Calculated properties

| Crystal | Space group | Case | Method | Remark | Result |
|---|---|---|---|---|---|
| SnIn6Sr2 | P-3m1, trigonal | - | DFT-HSE06 | - | computed band-gap energy 0.00 eV |
| HgMg3S3Se | Amm2, orthorhombic | in the Cd3HgS3Se lattice | DFT-r2SCAN | - | conduction-band effective mass 0.20 m₀ |
| CrVW3N5 | R3m, rhombohedral | at p = 3 GPa | HSE12s | not the ground state | computed band-gap energy 0.00 eV |
| Zr6Ag7F31 | R-3, rhombohedral | +1% [11-20] uniaxial strain | DD-r²SCANH | - | computed lowest direct bandgap 6.779 eV |